With PBEsol, we obtain for cubic BiLi$_{12}$Sb$_3$ [Pm$\bar{3}$m, No. 221] a directionally averaged hole effective mass (harmonic mean) of 0.257 m_0, a modulus of rigidity (Hill average) of 26.31 GPa, an E$_{VRH}$ of 62.23 GPa, a largest normal-mode wavenumber at the simulation cell's Brillouin-zone center of 389.1 1/cm, an alloy formation enthalpy from the Fm$\bar{3}$m parent compounds Li$_3$Sb and Li$_3$Bi of 1.162 meV atom⁻¹ and a Poisson's ratio (Voigt–Reuss–Hill average) of 0.183.
With PBEsol, we obtain for trigonal BaO$_6$SnW [P312, No. 149] a directionally averaged hole effective mass (harmonic mean) of 1.917 m_0, a modulus of rigidity (Hill average) of 34.79 GPa, an E$_{VRH}$ of 92.13 GPa, an elastic constant C$_{11}$ of 193.2 GPa and an elastic constant C$_{12}$ of 105.2 GPa.
Calculations on Sc2S2Se [Immm] with WC yield a directionally averaged hole effective mass (harmonic mean) of 0.314 m_0.
Calculations on triclinic AsHg$_4$P$_7$ [P1, No. 1] with r2SCAN yield a directionally averaged hole effective mass (harmonic mean) of 0.456 m_0, a largest normal-mode wavenumber at the simulation cell's Brillouin-zone center of 455.3 1/cm and an alloy formation enthalpy from the Pna21 parent compounds HgP$_2$ and HgAs$_2$ of 7.145 meV atom⁻¹.
With LDA, we obtain for tetragonal GaAsO$_4$ (gallium arsenate) [I$\bar{4}$, No. 82] a directionally averaged hole effective mass (harmonic mean) of 3.278 m_0.
Calculations on cubic AlCsH$_6$NaRb [F$\bar{4}$3m, No. 216] with PBEsol yield a directionally averaged hole effective mass (harmonic mean) of 0.991 m_0, a modulus of rigidity (Hill average) of 20.33 GPa, an E$_{VRH}$ of 48.81 GPa, a largest normal-mode wavenumber at the simulation cell's Brillouin-zone center of 1444 1/cm, an alloy formation enthalpy from the Fm$\bar{3}$m parent compounds Rb$_2$NaAlH$_6$ and Cs$_2$NaAlH$_6$ of 3.009 meV atom⁻¹ and a Poisson's ratio (Voigt–Reuss–Hill average) of 0.200.
With r2SCAN+SOC, we obtain for monoclinic BeCu$_2$S$_2$Se$_2$Sn [C2, No. 5] a directionally averaged hole effective mass (harmonic mean) of 0.342 m_0 and an alloy formation enthalpy from the I$\bar{4}$ parent compounds BeCu$_2$SnSe$_4$ and BeCu$_2$SnS$_4$ of 7.718 meV atom⁻¹.
With r2SCAN, we obtain for orthorhombic CaCd$_3$O$_4$ [Pmmm, No. 47] (remark: doubtful) a directionally averaged hole effective mass (harmonic mean) of 0.783 m_0.
Calculations on rhombohedral CCuNSe [R3m, No. 160] with WC yield a directionally averaged hole effective mass (harmonic mean) of 0.530 m_0.
With PBEsol+U, we obtain for rhombohedral CdMg$_3$Se$_3$Te [R3m, No. 160] a directionally averaged hole effective mass (harmonic mean) of 0.398 m_0.
Calculations on tetragonal AuF$_4$Sc [P4/mmm, No. 123] with MS-PBEl (remark: doubtful) yield a directionally averaged hole effective mass (harmonic mean) of 2.483 m_0.
Calculations on trigonal HgS$_7$SeZn$_7$ [P3m1, No. 156] with PBEsol (remark: doubtful: the gap is so narrow that the bands may be inverted) yield a directionally averaged hole effective mass (harmonic mean) of 0.268 m_0.